Simulation summary

Calculations on tetragonal BHfNaO4 (No. 82) with EV93 yield a directionally averaged hole effective mass (harmonic mean) of 3.243 m₀.

With r²SCAN+rVV10, we obtain for rhombohedral Ge3O6Sn (No. 146) a directionally averaged hole effective mass (harmonic mean) of 0.820 m₀, a highest Γ-point phonon frequency of the simulation cell of 672.4 1/cm and a mixing enthalpy with respect to R-3 Sn2O3 and R-3 Ge2O3 of 64.39 meV/atom.

Calculations on rhombohedral Mg4Te5Zn (No. 160) with AM05 yield a directionally averaged hole effective mass (harmonic mean) of 0.367 m₀.

With r2SCAN, we obtain for hexagonal CFO3RbSr (No. 187) (with the lattice vectors of KSrCO3F) (remark: doubtful) a directionally averaged hole effective mass (harmonic mean) of 1.933 m₀.

With TASK, we obtain for orthorhombic GeHfO8Pb2 (No. 65) a directionally averaged hole effective mass (harmonic mean) of 1.915 m₀.

With N12, we obtain for InSeO3F (P21/m) a directionally averaged hole effective mass (harmonic mean) of 1.643 m₀.

With PBEsol, we obtain for GaAl4P5 (Imm2) a directionally averaged hole effective mass (harmonic mean) of 0.317 m₀, a Hill shear modulus of 46.96 GPa, a polycrystalline Young's modulus (Hill) of 119.3 GPa, an isotropic Poisson ratio (VRH) of 0.270 and a Vickers hardness H_V from an empirical formula of 7.091 GPa.

With r2SCAN, we obtain for monoclinic Ca2S5W (No. 5) a directionally averaged hole effective mass (harmonic mean) of 1.262 m₀.

Calculations on monoclinic Cu2Ga2SeTe3 (No. 5) with PBEsol (remark: doubtful: the gap is so narrow that the bands may be inverted) yield a directionally averaged hole effective mass (harmonic mean) of 0.110 m₀.

With PBEsol, we obtain for Li9NTe3 (Pm-3m) a directionally averaged hole effective mass (harmonic mean) of 0.493 m₀, a Hill shear modulus of 27.59 GPa, a polycrystalline Young's modulus (Hill) of 66.13 GPa, a C11 of 67.20 GPa and a C12 of 21.19 GPa.

With PBEsol, we obtain for rhombohedral Be2S5Zn3 (No. 160) a directionally averaged hole effective mass (harmonic mean) of 0.526 m₀, a Hill shear modulus of 41.48 GPa, a polycrystalline Young's modulus (Hill) of 106.9 GPa, a C11 of 137.7 GPa and a C12 of 58.21 GPa.

With PBEsol, we obtain for monoclinic FrInS2 (No. 15) a directionally averaged hole effective mass (harmonic mean) of 1.263 m₀.

With LDA, we obtain for ScSb3Se4Te2 (Cm) a directionally averaged hole effective mass (harmonic mean) of 0.507 m₀.

With PBEsol+D3(BJ)-ATM+SOC, we obtain for orthorhombic Al4AsP2Sb (No. 25) (remark: doubtful) a directionally averaged hole effective mass (harmonic mean) of 0.366 m₀.

Calculations on monoclinic Pb5S4Te (No. 12) with r2SCAN (remark: doubtful) yield a directionally averaged hole effective mass (harmonic mean) of 0.158 m₀.

Calculations on trigonal LaLuO6Sc2 (No. 156) with LDA (VWN) yield a directionally averaged hole effective mass (harmonic mean) of 1.266 m₀.

With mTASK, we obtain for SnGeSTe (R3m) a directionally averaged hole effective mass (harmonic mean) of 0.067 m₀.

Calculations on orthorhombic O4Sn3Zn (No. 38) with MS0 yield a directionally averaged hole effective mass (harmonic mean) of 0.702 m₀.

Calculations on rhombohedral AlB2Ga2P5 (No. 160) with r2SCAN yield a directionally averaged hole effective mass (harmonic mean) of 0.291 m₀.

Calculations on monoclinic Li2NaSSe3Ta (No. 8) with SG4 (remark: doubtful) yield a directionally averaged hole effective mass (harmonic mean) of 2.358 m₀.

With SCAN+rVV10, we obtain for tetragonal GeInNaO4 (No. 82) (remark: doubtful) a directionally averaged hole effective mass (harmonic mean) of 4.908 m₀.

Calculations on monoclinic Mg2O6TiZr (No. 12) with AM05 yield a directionally averaged hole effective mass (harmonic mean) of 1.038 m₀.

Calculations on tetragonal Cl5GaK2 (No. 107) with r²SCAN+D3(BJ)-ATM (remark: doubtful) yield a directionally averaged hole effective mass (harmonic mean) of 2.483 m₀.

With MGGAC, we obtain for SnC2N2O2 (P-1) a directionally averaged hole effective mass (harmonic mean) of 1.173 m₀.

Calculations on cubic BiNaSr (No. 216) with PBEsol+D3 (remark: doubtful) yield a directionally averaged hole effective mass (harmonic mean) of 2.933 m₀.

With r2SCAN, we obtain for orthorhombic CsNa2S2SbSe2 (No. 42) a directionally averaged hole effective mass (harmonic mean) of 1.843 m₀, a highest Γ-point phonon frequency of the simulation cell of 372.2 1/cm and a mixing enthalpy with respect to I-42m CsNa2SbSe4 and I-42m CsNa2SbS4 of 0.115 meV/atom.

With r2SCAN, we obtain for monoclinic Ac3CsK2Te6 (No. 12) a directionally averaged hole effective mass (harmonic mean) of 0.526 m₀, a highest Γ-point phonon frequency of the simulation cell of 122.8 1/cm and a mixing enthalpy with respect to R-3m CsAcTe2 and R-3m KAcTe2 of 11.75 meV/atom.

With HSE06, we obtain for BeSiBiSb (Cc) a directionally averaged hole effective mass (harmonic mean) of 0.191 m₀ and a mixing enthalpy with respect to I-42d BeSiSb2 and I-42d BeSiBi2 of 0.989 meV/atom.

Calculations on tetragonal AlKO4Zn2 (No. 121) with r2SCAN (remark: doubtful) yield a directionally averaged hole effective mass (harmonic mean) of 2.661 m₀.

Calculations on rhombohedral Al2LuO6Sc (No. 146) with mBEEF (remark: doubtful: the cell isn't fully relaxed) yield a directionally averaged hole effective mass (harmonic mean) of 2.048 m₀ and a mixing enthalpy with respect to R3 LuSc3O6 and R3 LuAl3O6 of -9.248 meV/atom.

Calculations on rhombohedral Br6GeK2Pb (No. 146) with MS-B86bl yield a directionally averaged hole effective mass (harmonic mean) of 0.466 m₀.

With MS2, we obtain for orthorhombic KNaO (No. 64) (remark: doubtful) a directionally averaged hole effective mass (harmonic mean) of 3.393 m₀.